Computed values

## SnAlMg₄ (space group P4/mmm, No. 123)
r2SCAN meta-GGA results
total DOS at the Fermi energy calculated with SOC: 0.33 per eV per atom

## RbK2UF6 (space group R3)
r²SCAN+U results
cell volume per atom: 21.5 Å^3/atom

## NbCuTl₂S₄ (space group Fddd, No. 70)
r²SCAN+rVV10 results
cell volume per atom: 25.3 Å^3/atom

## HfMo2Mn9 (space group Cm)
r2SCAN meta-GGA results
mean Bader effective charge Q_B of Hf: 1.47 e
mean Bader effective charge Q_B of Mo: 0.15 e
mean Bader effective charge Q_B of Mn: -0.20 e

## yttrium tantalate (space group P2₁/c, No. 14)
r2SCAN meta-GGA results
E_coh (SOC): 7.30 eV atom⁻¹

## SnGa₂Zn (space group Cmcm, No. 63)
r2SCAN meta-GGA results
unscreened Drude plasma energy: 7.34 eV
lowest principal unscreened plasma frequency: 6.88 eV
lowest plasmon energy: 13.40 eV
−ε′/ε″ (633 nm): 1.3
opaque-surface solar absorptance α_sol: 15 %
daylight transmittance of a 10 nm film: 7 %

## Lu₂Sr₃O₆ (space group I4/mmm, No. 139)
HSE06 hybrid DFT results
calculated band gap: 4.23 eV

## Ta₂SrNa₂O₇ (space group I4/mmm, No. 139)
r²SCAN shifted to the HSE06 gap results
energy at which direct absorption first reaches 1 per micrometre: 4.87 eV
calculated onset energy in excess of the band gap E_g: 1.26 eV
energy at which direct absorption first reaches 10 per micrometre: 5.52 eV
absorption coefficient at 589 nm from direct transitions: 0.00 per μm
ideal PCE at 0.5 μm absorber thickness (direct transitions only): 0.0 %

## SnIrCoMg (space group F-43m, No. 216)
r2SCAN meta-GGA results
Co 3d orbital occupancy per atom: 8.0
band center ε_3d − E_F of occupied Co states: -1.81 eV
Ir 5d orbital occupancy per atom: 8.5
band center ε_5d − E_F of occupied Ir states: -2.71 eV
Sn 5s orbital occupancy per atom: 1.4
band center ε_5s − E_F of occupied Sn states: -8.72 eV

## ZrNa₂Sb₂Se₆ (space group C2/m, No. 12), 121Sb Mössbauer parameters
r²SCAN+rVV10 results
δ_IS (Sb, rel. to InSb): -7.80 mm/s
eQV_zz(Sb): -1.41 mm/s
Sb-site V_zz: 3.21 ×10²¹ V/m²
asymmetry parameter of the electric field gradient at Sb: 0.40

## MgHfTa (space group Cmme)
r2SCAN meta-GGA results
total DOS at the Fermi energy calculated with SOC: 0.92 per eV per atom
E_coh (SOC): 5.00 eV atom⁻¹

## AlNaFr₂F₆ (space group R-3m, No. 166)
r2SCAN meta-GGA results
electron effective mass m*: 0.41 mₑ